compound  space group  case  theory  remark  result  experiment
monoclinic InGa2Al5P8  Pm, monoclinic  B atom occupying an Al lattice site (site 3 of 5), 1 in 10  PBEsol  -  substitution energy 1.6 eV  -
triclinic MgBeCd2Te4  P1, triclinic  P atom occupying a Te lattice site (site 1 of 4), 1 in 16  r2SCAN  -  lattice constant a 4.360 Å; lattice constant b 7.715 Å; lattice constant c 7.708 Å; mean distance from the doped site to its nearest neighbour 2.124 Å; change in volume per atom -2.418 %  -
rhombohedral Al2PSb  R3m, rhombohedral  (11-20) surface, 8.2 Å film  MACE-MPA-0+D3(BJ) (machine-learned potential)  -  surface energy 0.7 J/m2  -
monoclinic W4Mo2C3  Cm, monoclinic  (010) surface, 9.0 Å film  r2SCAN  -  surface energy 3.2 J/m2  -
tetragonal IrIn3  P4_2/mnm, tetragonal  -  BEEF-vdW  -  density of states within about 0.4 eV of the Fermi level 0.323 states/eV per atom  -
monoclinic ScTaO4  P2/m, monoclinic  two-dimensional crystal, 1 layer  MACE-MPA-0+D3(BJ) (machine-learned potential)  -  cleavage energy 0.5 J/m2  -
Ta2W3  -  (001) surface slab, about 8 Å thick ({100} on the underlying cubic axes), with Nb for the outermost W  HSE06  -  calculated band gap 0.0 eV  -
hexagonal Mg2Sc3Ni3  P6_3/mcm, hexagonal  Co atom occupying a Ni lattice site, 1 in 12  PBEsol  -  substitution energy 0.5 eV  -
tetragonal Sc2GaSn3  I4_1/amd, tetragonal  -  TM  -  density of states within about 0.4 eV of the Fermi level 0.483 states/eV per atom  -
monoclinic MgBe2Te3  Cc, monoclinic  (010) surface, 12.6 Å film  r2SCAN+D3(BJ)  -  electron affinity 3.0 eV  -
orthorhombic CaRuGa2  Pnma, orthorhombic  (001) surface, 8.8 Å film  r2SCAN  -  surface energy 1.3 J/m2  -
orthorhombic Ni3SnSe4  Amm2, orthorhombic  -  PET-OMat-S (machine-learned potential)  -  volume 22 Å³/atom  -
trigonal Hf3ZrTaS10  P3m1, trigonal  neutral S vacancy (site 5 of 10), 45-atom cell, from the pure elements  PET-OMat-S (machine-learned potential)  doubtful: it includes the strain energy of another functional's geometry  formation energy 2.8 eV  -
Pt  I4/mmm  (110) surface, 21.3 Å film  OFR2  -  calculated band gap 0.0 eV  bulk Pt (phase not stated): band gap 0 eV (a metal, no gap)
Co2AlSi  -  (110) surface slab, about 8 Å thick (on the ordered crystal's own axes), with In for the outermost Al  PBEsol+DMFT  -  largest lasting moment of a d shell in the paramagnet 0.320 μB; largest instantaneous moment of a d shell 1.371 μB; mass enhancement of the quasiparticles 1.565  -
tetragonal TiTa2NbC4  I-4m2, tetragonal  (100) surface, 11.0 Å film  r2SCAN  -  density of states within about 0.2 eV of the Fermi level 0.402 states/eV per atom  -
PdCuP2O7  C2  neutral Kr interstitial, 33-atom cell, from the pure elements  PBEsol  not the ground state; doubtful  formation energy 1.7 eV  -
BaSrSn2O4  Pmm2  -  r2SCAN  -  hole mass (harmonic mean over directions) 1.574 m_e; energy of mixing from SrSnO2 and BaSnO2 in the Pmmn structure 14.93 meV/atom  -
LaSb  -  (110) surface slab, about 15 Å thick, with Y for the outermost La  HSE06  -  density of states within about 0.2 eV of the Fermi level 0.361 states/eV per atom  -
scrutinyite-type SnO2  -  Au atom occupying a Sn lattice site, 12.5% Au  WC  -  net spin moment of the cell 0.995 μB; largest spin moment on one atom 0.367 μB  -
tetragonal BaZnSe2  P4_2/m, tetragonal  -  EV93  -  electron effective mass 0.37 m_e  -
WC-type NbN  -  Ge atom occupying a Nb lattice site, 1 in 18  PBEsol  -  substitution energy 4.5 eV  -
triclinic Mg5Pt2  P-1, triclinic  neutral Mg vacancy (next to 8 Mg and 4 Pt), 28-atom cell  r2SCAN-L  -  density of states within about 0.4 eV of the Fermi level 0.360 states/eV per atom  -
rhombohedral CaLa3Pt8  R3m, rhombohedral  neutral La antisite on the Pt site (site 4 of 4), 48-atom cell, from the pure elements  r2SCAN+D3(BJ)-ATM+SOC  doubtful  formation energy 2.8 eV  -
tetragonal CrCoIr2  P4/mmm, tetragonal  -  BLYP  doubtful: it includes the strain energy of another functional's geometry  energy of mixing from CrIr3 and CrCo3 in the Pm-3m structure -54.29 meV/atom  -
orthorhombic TlO4Cl  Pnma, orthorhombic  (010) surface, 8.6 Å film  r2SCAN+rVV10  -  ionization potential 7.5 eV  -
GeSiCSn  Cm  -  optB86b-vdW  -  density of states within about 0.4 eV of the Fermi level 0.058 states/eV per atom  -
inverse trirutile WV2O6  -  (100) surface, 7.0 Å film  HSE12s  doubtful: the run may have ended in a false, metastable or unconverged electronic or spin state  magnetic moment 0.4 μB/atom  -
MoPd2  R-3m  (0001) surface, 20.2 Å film  PET-OMAD-S (machine-learned potential)  -  surface energy 1.1 J/m2  -
VMoNbS6  -  neutral S vacancy (next to 2 Mo and 1 V) in a sheet, 27-atom cell  PBEsol  -  density of states within about 0.4 eV of the Fermi level 0.465 states/eV per atom  -
tetragonal ScZr3Cu4  P4/mmm, tetragonal  (110) surface, 11.3 Å film  r2SCAN-L  -  work function 3.6 eV  -
orthorhombic Mo3CoNi2Si3  Imm2, orthorhombic  (100) surface, 3.7 Å film  HSE12  -  density of states within about 0.2 eV of the Fermi level 0.256 states/eV per atom  -